Pd₆CoFe [P4/mmm, #123], -0.75% biaxial strain in the (001) plane by DFT (PBEsol) => E(ε) − E(0) 0.989 meV/atom, mean in-plane normal stress in the tension-positive convention -1.636 GPa
Sn₂InCuO₆ [R3, #146], +2% uniaxial strain along [11-20], other dimensions held by DFT (r2SCAN) => E(ε) − E(0) 3.938 meV/atom, uniaxial stress σ (positive in tension) 5.470 GPa
PtHfCa₄O₈ [P2/m, #10], -4.5% biaxial strain in the (010) plane by PET-OMAD-S (machine-learned potential) => E(ε) − E(0) 43.80 meV/atom, mean in-plane normal stress in the tension-positive convention -12.94 GPa
ordered SnS₀.₄Se₀.₄Te₀.₂ [R3m, #160], +0.8% biaxial strain in the (10-10) plane by GAM => E(ε) − E(0) 0.331 meV/atom, mean in-plane normal stress in the tension-positive convention 0.192 GPa